Meep, on r2SCAN+U with the gap of HSE06 gives SrNi4O8 (C2/m) a wire-grid PER at 365 nm of 3.2 dB and a 365 nm transmittance as a wire-grid polarizer of 91 %.

Meep, on r2SCAN gives Y2CH (#166) a wire-grid PER at 365 nm of 21.3 dB and a 365 nm transmittance as a wire-grid polarizer of 66 %.

Meep, on r2SCAN gives La6HfO12 (R-3) a wire-grid PER at 365 nm of 0.0 dB and a 365 nm transmittance as a wire-grid polarizer of 96 %.

Meep, on r2SCAN+rVV10 predicts that CuCd2InSe4 (#8) has a wire-grid PER at 365 nm of 12.0 dB and a 365 nm transmittance as a wire-grid polarizer of 77 %.